First-principles data

the interface between a-Ca0.9La0.1O1.05 and GaN was studied in dielectric-dependent PBE0 (remark: a learned potential made the glass), where its calculated electronic band gap of the insulating layer equals 5.241 eV.